DFT results

amorphous In-Ga-Zn oxide (In:Ga:Zn = 2:3:1), Ga atom (bonded to 4 O; 3.87 Å from the defect) at interstitial H (charge -1; as H on metal; nearest metals In at 1.8 Å, Zn at 1.9 Å, Ga at 2.3 Å, In at 2.6 Å and In at 3.5 Å) by LAK on r2SCAN geometries (remark: such values missed their lab check; a learned potential made the glass; usually not the lowest form at this charge; includes a lasting rearrangement of the glass) => ⁷¹Ga quadrupolar coupling constant C_Q 16.3 MHz
amorphous In-Ga-Zn oxide (In:Ga:Zn = 1:4:1), Ga atom (bonded to 4 O at 1.82 to 1.87 Å) (the higher in coupling of 2 such), defect-free, quenched sample 8 by HSE06 on r2SCAN geometries (remark: such values missed their lab check; a learned potential made the glass) => ⁷¹Ga quadrupolar coupling constant C_Q 13.9 MHz